{"compound": "zincblende InSb", "space_group": "F-43m", "method": "PBEsol", "lattice constant a [Å]": 6.497, "density [g/cm³]": 5.730, "mean distance to the nearest neighbour [Å]": 2.813, "expt.": "a = 6.479 Å (298 K), density 5.775 g/cm³ (298 K)"}
{"compound": "ordered Sn0.5Ge0.5Se", "space_group": "P4/mmm", "method": "r2SCAN", "formation energy [eV per atom]": -0.23}